Calculated properties

Calculations on Ir(CH2CHCH2)3(ads) → Ir(CH2CHCH2)2(CH2CHCH)(ads) + H(ads) on Ir(211) at an O precoverage of 7.7 nm⁻² (1.82 nm² cell) with harmonic transition-state theory on rev-vdW-DF2 (remark: this method missed its lab check on clean surfaces' barriers; may be too fast, as any rise to the separated fragments isn't counted) yield a log10 of the forward rate constant in s⁻¹ at 200 °C of 6.1, a log10 of the forward rate constant in s⁻¹ at 300 °C of 7.0, a log10 of the forward rate constant in s⁻¹ at 400 °C of 7.7 and a log10 of the reactive uptake coefficient at 300 °C, excluding site blocking by the layer of 0.0.